Simulation summary

Calculations on CoCuAl3 (I4mm) with PET-OMat-S (machine-learned potential) (remark: doubtful: it relaxed to a cell whose proportions differ from the given one's by over 8%) yield a shear modulus (Hill average) of 39.07 GPa, a Young's modulus (Hill average) of 106.2 GPa, a Poisson's ratio (Hill average) of 0.359, a longitudinal speed of sound in a polycrystal of 5.880 km/s, a transverse speed of sound in a polycrystal of 2.760 km/s and an elastic Debye temperature of 391.7 K.